MACE-MPA-0 (machine-learned potential) gives CoFe7 (space group Cmmm) a volume per atom of 11.8 Å³ per atom.